Simulation summary

RbTlI2 (R3m), (11-20) surface, 9.8 Å film by MACE-MPA-0 (machine-learned potential) -> specific surface energy 0.1 J m⁻²
tetragonal GdTe2 (100) surface (P4/nmm), thickness t = 6.6 Å by MACE-MPA-0 (machine-learned potential) -> specific surface energy 0.6 J m⁻²
hexagonal NiCsBr3 (11-20) surface (P63/mmc), thickness t = 11.1 Å by LDA (remark: doubtful: it includes the strain energy of another functional's geometry) -> specific surface energy 0.2 J m⁻²
hexagonal BaKSb (11-20) surface (P63/mmc), thickness t = 8.9 Å by PBEsol -> specific surface energy 0.5 J m⁻²
orthorhombic NiPt4Fe5 (110) surface (Pmmm), thickness t = 6.5 Å by r2SCAN (remark: doubtful: it includes the strain energy of another functional's geometry) -> specific surface energy 1.9 J m⁻²
tetragonal Ag4Mg2Sr (100) surface (I4/mmm), thickness t = 14.3 Å by HSE06 (remark: doubtful: it includes the strain energy of another functional's geometry) -> specific surface energy 0.9 J m⁻²
tetragonal Ir2BaAs2 (100) surface (I4/mmm), thickness t = 4.0 Å by HSE06 (remark: doubtful: it includes the strain energy of another functional's geometry) -> specific surface energy 1.0 J m⁻²
tetragonal Cu5ScY4 (110) surface (P4/mmm), thickness t = 4.8 Å by MACE-MPA-0 (machine-learned potential) -> specific surface energy 0.9 J m⁻²
MgLu2TiO6 (P21/c), (010) surface, 5.5 Å film by r2SCAN -> specific surface energy 1.5 J m⁻²
rhombohedral Al3NiCo4 (11-20) surface (R3m), thickness t = 5.2 Å by PBEsol -> specific surface energy 2.0 J m⁻²
rhombohedral La2O3 (0001) surface (R-3c), thickness t = 5.1 Å by PBEsol+D3(BJ) (remark: doubtful: it includes the strain energy of another functional's geometry) -> specific surface energy 1.4 J m⁻²
orthorhombic RuUB4 (010) surface (Cmmm), thickness t = 9.3 Å by LDA+SOC (remark: doubtful: it includes the strain energy of another functional's geometry) -> specific surface energy 3.3 J m⁻²
tetragonal ZnRhSr (100) surface (P4/nmm), thickness t = 6.7 Å by r2SCAN+rVV10+SOC -> specific surface energy 1.0 J m⁻²
rhombohedral CuSiAsS (11-20) surface (R3m), thickness t = 5.6 Å by PET-OMAD-S (machine-learned potential) -> specific surface energy 0.6 J m⁻²
tetragonal AlPt2Mn (110) surface (P4/mmm), thickness t = 4.0 Å by r2SCAN (remark: not the ground state) -> specific surface energy 1.8 J m⁻²
rhombohedral Ba2N (10-11) surface (R-3m), thickness t = 10.1 Å by LDA (remark: doubtful: it includes the strain energy of another functional's geometry) -> specific surface energy 0.3 J m⁻²